DFT results

borophosphosilicate glass (BPSG) with 3 B and 2 P atoms per 14 Si atoms (Si₂₈B₆P₄O₇₅ cell), one CH4 molecule; PBE0-D3(BJ) on r²SCAN+rVV10 geometries (remark: not checked against measurements; the glass is a bond-switching model; in some cells counted from a lower form of the glass, or the gas only turns or shifts at the saddle); barrier to permeation (highest point of the easiest path through the glass, relative to the free gas, median over 5 cells) 1.31 eV; barrier to diffusion (highest point of the easiest path through the glass, relative to the lowest site, median over 5 cells) 1.51 eV
organosilicate glass (SiCOH) with one methyl group to three Si (modelled as Si30C10O55H30), one CO2 molecule, at one cell's bottleneck, centred 2.36 Å from the nearest atom of the undisturbed glass, closest contact O to H 2.35 Å; PBE0-D3(BJ) on r²SCAN+rVV10 geometries (remark: not checked against measurements; the glass is a bond-switching model; one of the path's saddles is unconfirmed, so the barrier may be too low); barrier to permeation (highest point of the easiest path through the glass, relative to the free gas) 0.57 eV; barrier to diffusion (highest point of the easiest path through the glass, relative to the lowest site) 0.94 eV
non-crystalline SiO₂ of normal mass density from a bond-switching simulation, one H2 molecule, at the migration bottleneck of one glass model, centred 2.53 Å from the nearest atom before gas insertion, tightest contact 2.58 Å from guest H to host O; rev-vdW-DF2 on r²SCAN+rVV10 geometries (remark: the same calculation in r2SCAN+rVV10 missed its lab check on average over such films; the glass is a bond-switching model); barrier to permeation (highest point of the easiest path through the glass, relative to the free gas) 0.08 eV; barrier to diffusion (highest point of the easiest path through the glass, relative to the lowest site) 0.22 eV
organosilicate glass (SiCOH) with CH2 as a quarter of its bridges (modelled as Si32C16O48H32), one Ne atom; r²SCAN on r²SCAN+rVV10 geometries (remark: not checked against measurements; the glass is a bond-switching model); barrier to permeation (highest point of the easiest path through the glass, relative to the free gas, median over 5 cells) 0.27 eV; barrier to diffusion (highest point of the easiest path through the glass, relative to the lowest site, median over 5 cells) 0.33 eV
a-C:H (36 at.% H, C₉₆H₅₄), one triplet O2 molecule; r²SCAN+rVV10 (remark: not checked against measurements; the glass is a bond-switching model; the search can miss sites where the gas takes an electron or reacts; in some cells a lower path may be missing, or another electronic state may be lower, or the top is approximate, as no saddle converged); barrier to permeation (highest point of the easiest path through the glass, relative to the free gas, median over 5 cells) 1.27 eV; barrier to permeation with zero-point energy (highest point of the easiest path through the glass, relative to the free gas, median over 5 cells) 1.32 eV; barrier to diffusion (highest point of the easiest path through the glass, relative to the lowest site, median over 5 cells) 1.33 eV; barrier to diffusion with zero-point energy (highest point of the easiest path through the glass, relative to the lowest site, median over 5 cells) 1.34 eV
amorphous SiO2 with one OH group to six Si (modelled as Si36O75H6), one H2O molecule; rev-vdW-DF2 on r²SCAN+rVV10 geometries (remark: not checked against measurements; the glass is a bond-switching model; in some cells a lower path may be missing); barrier to permeation (highest point of the easiest path through the glass, relative to the free gas, median over 5 cells) 0.28 eV; barrier to diffusion (highest point of the easiest path through the glass, relative to the lowest site, median over 5 cells) 0.94 eV
porous organosilicate glass (SiCOH) with two methyl groups to three Si (modelled as Si27C18O45H54), one Ne atom, at one cell's bottleneck, centred 2.93 Å from the nearest atom of the undisturbed glass, closest contact Ne to H 2.93 Å; PBE0-D3(BJ) on r²SCAN+rVV10 geometries (remark: not checked against measurements; the glass is a bond-switching model; what the saddle joins is unconfirmed; a lower path may be missing); barrier to permeation (highest point of the easiest path through the glass, relative to the free gas) -0.04 eV; barrier to diffusion (highest point of the easiest path through the glass, relative to the lowest site) 0.02 eV
TiO₂ in non-crystalline form, one He atom, at the bottleneck of one simulation cell, within a ring of 4 Ti and 4 O, centered 1.87 Å from the nearest atom of the unperturbed glass, shortest contact He···O 2.00 Å; r²SCAN on r²SCAN+rVV10 geometries (remark: not checked against measurements; a learned potential made the glass); barrier to permeation (highest point of the easiest path through the glass, relative to the free gas) 1.34 eV; barrier to diffusion (highest point of the easiest path through the glass, relative to the lowest site) 1.13 eV